First-principles data

Crystal & Symmetry & System & Theory & Workfunction [eV] \\
\hline
Au2Ag & Cmcm & (100) surface, 10.2 Å film & OFR2 & 4.67 \\